{"formula": "silicon", "case": "nitrogen–nickel complex (N_{Si}–Ni_{i}), net magnetization 0 μB (q = +1), 1 μB (q = 0), metastable geometry for q = 0", "xc": "HSE06", "remark": "a lower electronic state was found; such values missed their lab check", "relaxation energy (charge +1, from the geometry of charge 0) [eV]": 0.34, "Huang Rhys factor (charge +1, from the geometry of charge 0)": 18, "effective phonon energy (charge +1, along the +1/0 configuration coordinate) [meV]": 19, "relaxation energy (charge 0, from the geometry of charge +1) [eV]": 0.25, "Huang Rhys factor (charge 0, from the geometry of charge +1)": 14, "effective phonon energy (charge 0, along the +1/0 configuration coordinate) [meV]": 17}